Simulation summary

| compound | system | functional | remark | result |
|---|---|---|---|---|
| film of CuZn on amorphous SiO2 | - | r²SCAN with HSE06 band edges | a learned potential made the glass; doubtful | Schottky barrier to the valence band 5.08 eV |
| Nb4N5(001) on a Cu(100) substrate | - | r²SCAN+rVV10 | - | work per unit area to separate the interface into two free surfaces 1.88 J/m^2; shortest nearest-neighbour distance across the interface 2.00 angstrom; contact potential difference -1.51 eV |
| KI(100) on a Si(100) substrate | - | r²SCAN+rVV10 | - | work per unit area to separate the interface into two free surfaces 0.272 J/m^2; shortest nearest-neighbour distance across the interface 2.66 angstrom; interface dipole (ID) -1.09 eV |
| Pmmn Cu3Al(021) on P6/mmm YSi2(10-11) | - | r²SCAN+rVV10 | - | work per unit area to separate the interface into two free surfaces 2.23 J/m^2; shortest nearest-neighbour distance across the interface 2.24 angstrom; contact potential difference 0.629 eV |
| ThTe(100) on a SrBi2Ta2O9(100) substrate | - | r²SCAN+rVV10 | this method failed a lab check: work of separation | work per unit area to separate the interface into two free surfaces 5.13 J/m^2 |
| Fm-3m Ag(110) on Pnma LaScO3(001) | - | r²SCAN+rVV10 | - | shortest nearest-neighbour distance across the interface 2.20 angstrom; interface dipole (ID) 0.453 eV |
| KYS2(10-11) on a hexagonal MoTe2(0001) substrate, coincidence cell 2 | - | r²SCAN+rVV10 | - | work per unit area to separate the interface into two free surfaces 0.233 J/m^2; shortest nearest-neighbour distance across the interface 3.34 angstrom; interface dipole (ID) -0.806 eV |
| CaWO4(001)/cubic C(100) heterojunction | - | r²SCAN+rVV10 with HSE06 band edges | - | band offset VBM(film) − VBM(substrate) -3.57 eV; band offset CBM(film) − CBM(substrate) -3.29 eV |
| R3m NiS(11-20) on C2/c Y2SiO5(20-1) | - | r²SCAN+rVV10 with HSE06 band edges | this method failed a lab check: a barrier's change between two metals on one substrate | Schottky barrier to the conduction band 3.70 eV; Schottky barrier to the valence band 2.86 eV |
| rhombohedral Sb2Te3 | partner: Mg(0001) | r²SCAN+rVV10 | - | work of adhesion to Mg(0001) (r2SCAN+rVV10) 0.60 J/m^2; r2SCAN+rVV10 wetting ratio with Mg(0001) 0.421; interface energy with Mg(0001) (r2SCAN+rVV10) 0.28 J/m^2 |
| BaTe3(001) on a Pb2ZrTiO6(110) [perovskite (100)] substrate | - | r²SCAN+rVV10 | - | work per unit area to separate the interface into two free surfaces 0.310 J/m^2; shortest nearest-neighbour distance across the interface 3.18 angstrom; interface dipole (ID) -0.668 eV |
| ZnF2(110) on a ScVO4(100) substrate | - | r²SCAN+rVV10 | - | work per unit area to separate the interface into two free surfaces 0.868 J/m^2; shortest nearest-neighbour distance across the interface 1.99 angstrom; interface dipole (ID) 0.555 eV |